Simulation summary

| Crystal | Space group | Theory | Result |
|---|---|---|---|
| La2Ag3Zn4In | P-4m2 | r²SCAN+D4+SOC | D(E) averaged from about 0.4 eV below to about 0.4 eV above E_F 0.648 states/eV per atom |
| AgAl₂LiSe₈Sn₂ | Imm2, orthorhombic | OFR2 | median optical transition energy 4.043 eV |